HSE06 gives Ag$_{3}$TeS$_{3}$F (R3m, #160) a mean atomic volume of 24.3 Å3/atom.
vdW-DF2 gives As$_{5}$P$_{3}$ (P1, #1) a mean atomic volume of 26.1 Å3/atom.